thermal ALD of Mo on Mo(321) from MoH2Cp2, then H2O, doses: 10 Pa for 2 s then 100 Pa for 10 s, with 5 s purges; a mean-field microkinetic model on RPBE//rev-vdW-DF2 (worse than guessing on published processes) (remark: this model missed its lab check; every site acts as a step edge in the model; the precursor already loosens a ligand as it lands; the model has no sink for the precursor's carbon, so any that stays limits growth; saturation is unsure, as dense layers rebuild the surface; self-limited growth); net GPC (Mo, 400 °C): 1.4 atoms/nm²